We ran DFT-r2SCAN on MgCu2O3 in Pmmn and found that its density of states within about 0.4 eV of the Fermi level is 0.351 states/eV per atom.

When the (010) Ag2ZnF5 surface in Cmcm (10.8 Å film) is calculated with DFT-r2SCAN, the density of states within about 0.2 eV of the Fermi level is 0.490 states/eV per atom.

We ran HISS on an I_Se center in TiSe (titanium(II) selenide) in P-6m2 (1 in 18) and found that its density of states within about 0.4 eV of the Fermi level is 0.203 states/eV per atom.

When the (010) Zr6FeCo5 surface in Cmmm (20.0 Å film) is calculated with DFT-r2SCAN, the density of states within about 0.2 eV of the Fermi level is 0.579 states/eV per atom, the spin polarisation near the Fermi level is 23.54 % and the largest spin moment on one atom is 1.572 μB.

When Ti2Ni12AlGa in I4/mmm is calculated with DFT-r2SCAN, the formation energy is -0.42 eV per atom.

We ran DFT-PBEsol on Y6P2SbAs3 in Cm and found that its formation energy is -1.54 eV per atom.

We ran DFT-PBEsol on a V_P^0 center (site 4 of 4) in HfZr3P4 in P3m1 (32-atom cell) and found that its density of states within about 0.4 eV of the Fermi level is 0.393 states/eV per atom.

When a La_Cu^0 center in La5PdCu2 in Fmmm (32-atom cell, from the pure elements) is calculated with DFT-r2SCAN, the formation energy is 0.61 eV.